DFT results

Formula  Symmetry  System  Theory  Result  experiment
ZnIn2Se3S  P1  -  r2SCAN+rVV10  valence-band separation Ev1 − Ev2 0.01 eV  -
triclinic C6H6As2Cl4N2  P-1  -  r2SCAN+rVV10 shifted to the HSE06 gap  energy at which direct absorption first reaches 1 per micrometre 3.91 eV; calculated absorption onset relative to the band gap 0.13 eV; energy at which direct absorption first reaches 10 per micrometre 4.29 eV; direct optical absorption coefficient α at λ = 589 nm 0.00 per μm; ideal solar conversion efficiency of a 0.5 micron thick PV cell without phonon-assisted absorption 0.1 %  -
triclinic C16H13ClO3  P-1  -  r2SCAN+rVV10  effective mass of electrons 11.00 m_0  -
RhPdSn  P63/mmc  -  r2SCAN meta-GGA  calculated band gap with SOC 0.00 eV  -
BaCrO4  P21/c  -  r2SCAN meta-GGA  occupation n_5p per Ba atom 5.9; occupied Ba 5p band center relative to the valence band maximum -9.70 eV; occupation n_3d per Cr atom 3.9; occupied Cr 3d band center relative to the valence band maximum -3.37 eV; occupation n_2p per O atom 4.8; occupied O 2p band center relative to the valence band maximum -1.81 eV  -
monoclinic ZnBiAg2F8  P2/m  -  r2SCAN meta-GGA  principal EFG component Vzz at the Zn site 5.30 ×10²¹ V/m²; EFG asymmetry parameter η at the Zn site 0.63; modulus of the zinc nuclear quadrupole coupling e²Qq/h 15.6 MHz; highest ν_NQR(Zn) 4.39 MHz  -
monoclinic sodium plumbate (Na2PbO3)  C2/m  -  r2SCAN meta-GGA  r2SCAN-calculated gap in the absence of spin-orbit effects 1.79 eV  -
orthorhombic TiCrCuSe4  Imma  -  r2SCAN meta-GGA  modulus of the chromium nuclear quadrupole coupling e²Qq/h 3.68 MHz; highest ν_NQR(Cr) 2.02 MHz; principal EFG component Vzz at the Ti site 1.30 ×10²¹ V/m²; EFG asymmetry parameter η at the Ti site 0.53; modulus of the titanium nuclear quadrupole coupling e²Qq/h 7.74 MHz; highest ν_NQR(Ti) 1.61 MHz  -
tetragonal Nb3Ra2FrO10  P4/mmm  -  r2SCAN meta-GGA  DOS effective mass md* of the conduction band 0.86 m_0; effective DOS Nc (T = 300 K) 2e+19 cm⁻³; E_CB2 − E_CB1 0.30 eV; effective mass (holes) 2.8 m_0; valence band DOS mass 5.6 m_0; effective density of states in the valence band at 300 K 3.3e+20 cm⁻³  -
tetragonal AlNi2Ti2  P42/mnm  -  r2SCAN meta-GGA  interband part of Im ε(ω) at a photon energy of 0.5 eV 58; interband part of Im ε(ω) at a photon energy of 0.75 eV 46; interband part of Im ε(ω) at a photon energy of 1 eV 52; interband part of Im ε(ω) at a photon energy of 1.25 eV 37; interband part of Im ε(ω) at a photon energy of 1.5 eV 30; interband part of Im ε(ω) at a photon energy of 2 eV 28  -
cubic Ni3ScC  Pm-3m  -  r2SCAN meta-GGA  volume per atom 11.3 Å3/atom  -
CaAg2CoF6  P21/c  -  r2SCAN+U  calculated minimum direct energy gap 2.28 eV  -
tetragonal Pt6RhW  I4/mmm  -  r2SCAN meta-GGA  absorption cross section per unit volume of a small sphere in water from 400 to 700 nm 9.6 μm²/μm³; absorption cross section per unit volume of a small sphere in water from 700 to 1350 nm 2.4 μm²/μm³  -
monoclinic Y2GeTe4  C2/m  -  r2SCAN+rVV10  me* (⊥ bc) 0.30 m_0; effective electron mass in the b direction 0.37 m_0; me*[001] 0.51 m_0  -
orthorhombic In5Ir3Ca2  Cmc21  193Ir Mössbauer parameters  r2SCAN meta-GGA  ⟨δ⟩ relative to Ir metal 0.38 mm/s  -
rhombohedral Cr6LaS8  R-3  -  r2SCAN meta-GGA  net magnetization 0.00 Bohr magnetons per atom  -
tetragonal Zn2Co4Fe2C  I4/mmm  -  r2SCAN meta-GGA  ρλ figure of merit along the worst transport axis 22.9 ×10⁻¹⁶ Ω m²; current spin polarisation P 75 %  -
Hf3TeCl7  Cm  -  r2SCAN+rVV10  effective hole mass 27° away from the [10−1] direction 6.5 m_0; effective hole mass 7° away from the [101] direction 7.4 m_0; hole effective mass along b 15 m_0  -
LaYCo4B4  P4/mmm  -  r2SCAN meta-GGA  interband part of Im ε(ω) at a photon energy of 3 eV 9.4; interband part of Im ε(ω) at a photon energy of 5 eV 7.3  -
tetragonal Pd6TiSb  P4/mmm  -  r2SCAN meta-GGA  real part of the dielectric constant at a wavelength of 633 nm -5.3; imaginary relative permittivity (2nk) at 633 nm 35  -
La4CoRu3Si4  P-4m2  99Ru Mössbauer spectrum  r2SCAN meta-GGA  ⟨δ⟩ relative to Ru metal -0.20 mm/s  -
monoclinic BiLa3Pb4O14  C2  -  r2SCAN meta-GGA  calculated Eg 1.70 eV  -
hexagonal GaMoNbC  P63mc  -  r2SCAN meta-GGA  real part of the dielectric constant at a wavelength of 633 nm 5.1; imaginary relative permittivity (2nk) at 633 nm 14  -
tetragonal In6AgBa  P4/mmm  -  r2SCAN meta-GGA  volume per atom 27.8 Å3/atom  -
orthorhombic BiPtCa  Pnma  -  r2SCAN meta-GGA  lightness (L*) 74; redness (a*) 0.00; CIELAB b* 2; CIELAB chroma C* 2  -
Sc2TaRh9  P4/mmm  -  r2SCAN meta-GGA  Fermi-level DOS including spin-orbit effects 0.85 per eV per atom; E_coh (SOC) 5.88 eV atom⁻¹  -
tetragonal Zn3RuHf4  P4/mmm  -  r2SCAN meta-GGA  absorptive part ε2 of the interband dielectric function averaged from 800 to 2500 nm 30  -
NaHgAsO4  Cmcm  -  r2SCAN meta-GGA  modulus of the arsenic nuclear quadrupole coupling e²Qq/h 43.2 MHz; highest ν_NQR(As) 24.7 MHz  -
tetragonal PdNi3Y2As4  P-4m2  -  r2SCAN meta-GGA  unscreened Drude plasma frequency ħω_p 3.91 eV; minimum unscreened plasma energy over polarizations 3.11 eV; lowest volume plasmon energy Ep 17.62 eV; opaque-surface solar absorptance α_sol 44 %; visible transmittance T_vis at a film thickness of 10 nm 27 %; hyperbolic bandwidth 0.00 eV  -
orthorhombic Sn2GaZn2Ag7  Cmmm  -  r2SCAN meta-GGA  real part of the dielectric constant at a wavelength of 633 nm -20; imaginary relative permittivity (2nk) at 633 nm 15  -
orthoenstatite-type magnesium metagermanate  -  -  r2SCAN meta-GGA  rate of change of the band gap with pressure 33.7 meV/GPa; calculated hydrostatic deformation potential of the gap (dE_g/dlnV) -3.97 eV; calculated logarithmic volume derivative of the minimum direct bandgap -3.97 eV; bulk modulus 118 GPa  MgGeO3 (ilmenite, R-3): bulk modulus 195 GPa (powder, isothermal, diamond anvil cell XRD)
orthorhombic CoRbCs2F6  Immm  -  r2SCAN+U  occupation n_5p per Cs atom 6.0; occupied Cs 5p band center relative to the valence band maximum -5.45 eV; occupation n_4p per Rb atom 6.0; occupied Rb 4p band center relative to the valence band maximum -7.72 eV; occupation n_3d per Co atom 6.6; occupied Co 3d band center relative to the valence band maximum -4.15 eV  -